First-principles data

Task: estimate the r2SCAN result for an O atom (bonded to 1 In, 2 Ga and 1 Zn at 1.88 to 2.20 Å) in amorphous indium gallium zinc oxide with an atomic ratio of In:Ga:Zn = 1:4:1 (defect-free, quenched sample 3) (remark: such values missed their lab check; a learned potential made the glass).
Answer: ¹⁷O QCC (C_Q) 2.52 MHz and electric field gradient asymmetry parameter 0.56

Task: estimate the LAK on r²SCAN geometries result for an O atom (bonded to 2 In and 2 Zn; 3.57 Å from the defect) at interstitial H (charge -1; as H on metal; nearest metals Zn at 1.6 Å, In at 1.8 Å, Zn at 2.4 Å, Zn at 2.9 Å and Zn at 3.1 Å) in amorphous oxide of In and Zn in the atomic ratio 1:2 (remark: such values missed their lab check; a learned potential made the glass; usually not the lowest form at this charge).
Answer: ¹⁷O QCC (C_Q) 1.20 MHz

Q: What does LAK on r²SCAN geometries give for an O atom (bonded to 1 In, 1 Ga and 1 Zn; to 3 In and 1 Zn without the defect; 2.58 Å from the defect) at an O vacancy (charge +2; the missing O was bonded to 2 In and 1 Ga; nearest metals Ga at 1.3 Å, In at 2.4 Å, In at 2.5 Å, Zn at 2.9 Å and In at 3.3 Å) in amorphous indium gallium zinc oxide with an atomic ratio of In:Ga:Zn = 10:1:1 (remark: such values missed their lab check; a learned potential made the glass; includes a lasting rearrangement of the glass)?
A: The ¹⁷O QCC (C_Q) is 5.50 MHz.

Task: estimate the HSE06 on r²SCAN geometries result for an O atom (bonded to 1 In, 1 Ga and 2 Zn at 1.88 to 2.35 Å) in amorphous In-Ga-Zn oxide (In:Ga:Zn = 1:1:4) (defect-free, quenched sample 6) (remark: such values missed their lab check; a learned potential made the glass; the sign means little, as η is near 1).
Answer: ¹⁷O QCC (C_Q) -3.10 MHz